| compound | symmetry | theory | heat of formation [eV atom⁻¹] | experimental value |
|---|---|---|---|---|
| O2Se | Cc | r2SCAN | -0.66 | O2Se (P42/mbc): formation enthalpy -230 kJ/mol (298 K) |
| BeBr5Cs2In | I4/mcm | r²SCAN+rVV10 | -1.47 | - |
| FeN3Y2 | Immm | r2SCAN | -1.39 | - |
| BaMgSn | P4/nmm | LDA | -0.65 | - |
| B2MgO7U | Pbcm | r2SCAN | -2.95 | - |
| HgP2Pd2S2 | P21/c | r²SCAN+rVV10 | -0.35 | - |
| RbBr2Cl | R3m | r2SCAN | -1.12 | - |
| Ba3I3P | Pm-3m | r²SCAN+rVV10 | -1.77 | - |
| CaInSbTe | P3m1 | r²SCAN+rVV10 | -0.88 | - |
| ClKO2Se | P21/m | r2SCAN | -1.29 | - |
| PbHfO3 | R3m | r2SCAN | -2.80 | - |
| BaFeH7Na | C2221 | r2SCAN | -0.33 | - |
| B3C3LiZn | C2/m | r2SCAN | -0.09 | - |
| BCl2K5N2 | Immm | r2SCAN | -1.18 | - |
| Cl6GeRb2 | P63mc | r2SCAN | -1.61 | - |
| BiSn2Te2 | R-3m | r2SCAN | -0.02 | - |
| AuBrCsI2 | I4/mmm | r²SCAN+rVV10 | -0.89 | - |
| PdTeBr | P42/mmc | r²SCAN+rVV10 | -0.44 | - |
| Tl2Ba2O5 | Pnma | r2SCAN | -1.77 | - |
| Pd2PrSn | Fm-3m | r2SCAN | -0.78 | - |
| CrLiNaO4 | Imma | r2SCAN | -2.05 | - |
| AlO4V | C2/m | r2SCAN | -2.85 | - |
| AlAs3K2Zn2 | P3m1 | r2SCAN | -0.61 | - |
| AsMnPd2 | Fm-3m | r2SCAN | -0.35 | - |
| NiAs-type MgSe | P63/mmc | HSE06 | -1.39 | MgSe (phase not stated): formation enthalpy -272.9 kJ/mol |
| Ge2K2O7Si2 | P-3m1 | r²SCAN+rVV10 | -2.42 | - |
| ordered In0.5Ga0.5Te | R3m | HSE06+D3 | -0.36 | - |
| Ac3O6Sc | P21/c | r2SCAN | -3.60 | - |
| ordered K0.5Na0.5MgH3 | Fm-3m | r²SCAN+rVV10 | -0.33 | - |
| F16Zr5 | P4/nnc | HSE06 | -3.63 | - |
| ThSnTe | P4/nmm | r2SCAN | -1.13 | - |
| Ca2HHfN2 | P-3m1 | r2SCAN | -1.29 | - |